Simulation summary

HSE06 predicts that C_O near the a-HfO2/a-InGaZnO4 interface (1.0 angstroms inside the InGaZnO4 (amorphous) from interface 2) (remark: one site in one model; one charge is only metastable; the glass itself may hold the carrier; includes a wider rearrangement of the stack; this method missed its lab check) has a defect level (+6/+5) above E_V of a-InGaZnO4 of 3.46 eV, a defect level (+6/+4) above E_V of a-InGaZnO4 of 2.81 eV, a defect level (+3/+2) above E_V of a-InGaZnO4 of 2.76 eV, a defect level (+2/+1) above E_V of a-InGaZnO4 of 3.19 eV and a defect level (+1/0) above E_V of a-InGaZnO4 of 2.97 eV. TASK gives V_O + F near the interface of a-SiO2 on a-InGaZnO4 (0.1 angstroms inside the SiO2 (amorphous) from interface 2) (remark: one site in one model; the glass itself may hold the carrier; the same calculation in HSE06 missed its lab check) a defect level (+1/-1) above E_V of a-InGaZnO4 of 2.05 eV. TASK predicts that interstitial-type N defect near the boundary of non-crystalline Al2O3 on non-crystalline InGaZnO4 (1.1 Å into the amorphous InGaZnO4 from interface 1, bonded to 1 Ga + 2 O at charge +3, bonded to 1 Al + 1 Ga + 1 O + 1 Zn at charge -1) (remark: one site in one model; a metastable level in HSE06; the glass itself may hold the carrier; not converged with the cell's size; the same calculation in HSE06 missed its lab check) has a defect level (+3/+2) above E_V of a-InGaZnO4 of 0.62 eV.